SrAg₂P₄ in I4/mmm, same cell size and shape as SrPd₂P₄ / r²SCAN / average DOS within approximately ±0.2 eV of the Fermi level 0.349 states/eV per atom
WMoGe₄ in C2/m / GAM / average DOS within approximately ±0.2 eV of the Fermi level 0.233 states/eV per atom
ZnPtAs in F-43m / N12 / average DOS within approximately ±0.2 eV of the Fermi level 0.380 states/eV per atom / avg. Fermi velocity v_F 7.770 10⁵ m/s / direction-averaged ω_p 6.160 eV / ρ_0λ averaged over transport directions 10.91 10⁻¹⁶ Ω m²
CuPbBi in F-43m, at 3 gigapascals / SG4 / average DOS within approximately ±0.2 eV of the Fermi level 0.320 states/eV per atom / avg. Fermi velocity v_F 6.204 10⁵ m/s